Calculated properties

Q: What does r²SCAN give for Nb₄VMo (space group P-3m1)?
A: The perceptual lightness L* is 82, the a* coordinate in CIELAB color space is 0.00, the CIELAB b* is 2 and the C* is 2.